Within SG4, CaAu4Ag2 in I4/mmm, #139 is found to have a volume of 18.9 A^3/atom. cristobalite-type boron arsenate (+1.2% (110) biaxial strain) was studied in r2SCAN meta-GGA, where its (110) out-of-plane strain equals -0.795 %. AuPd2Sn in P4/mmm, #123 (at the lattice parameters of AuAg2Sn) was studied in N12, where its ab-plane ρ × λ equals 14.07 10⁻¹⁶ Ω m² and its product of resistivity and electron mean free path along the c direction equals 8.961 10⁻¹⁶ Ω m². GaNbO4 (gallium niobate) in F-43m, #216 (uniaxial strain ∥ [110]: +1.5%) was studied in r2SCANh, where its theoretical direct band gap equals 6.400 eV. Ba3AlO4F in I4/mcm, #140 was studied in DFT (PBEsol), where its hole effective mass (harmonic mean over directions) equals 1.866 m_0, its G_Hill equals 41.40 GPa, its E_Hill equals 107.3 GPa, its elastic constant C11 equals 121.1 GPa and its elastic constant C12 equals 70.47 GPa. Within vdW-DF-cx, LaPdSi in P-6m2 (+1.2% uniaxial strain along [1-100]) (remark: doubtful: it relaxed to a cell whose proportions differ from the given one's by over 8%) is found to have a D(E) averaged from about 0.2 eV below to about 0.2 eV above EF of 0.713 states/eV per atom, a mean Fermi velocity ⟨vF⟩ of 3.729 10⁵ m/s, an E_strain of 0.435 meV/atom and an axial stress under uniaxial loading (tensile positive) of 0.713 GPa. Within r2SCAN meta-GGA, AlSiCN in P3m1, #156 (-1.5% (11-20) biaxial strain) (remark: without LO-TO splitting) is found to have a maximum zone-center phonon frequency (no LO-TO splitting) of 827 cm⁻¹. Within r2SCAN meta-GGA, MgYSn2 in P4/mmm (+0.75% shear strain between [001] and [110]) (remark: without LO-TO splitting) is found to have a maximum zone-center phonon frequency (no LO-TO splitting) of 208 cm⁻¹. Within r2SCAN meta-GGA, TaPd in P4/nmm, #129 is found to have a volume of 16.4 A^3/atom. In2GaP2Sb in I-4m2, #119 (at 1 GPa) was studied in evGW0@r2SCAN, where its theoretical bandgap equals 0.94 eV. Ga4AlP4As in I-4m2, #119 was studied in GFN1-xTB (tight binding), where its volume equals 22.5 A^3/atom. Within HISS+SOC, BaPbSO6 in P312, #149 (remark: without LO-TO splitting) is found to have a maximum zone-center phonon frequency (no LO-TO splitting) of 792 cm⁻¹.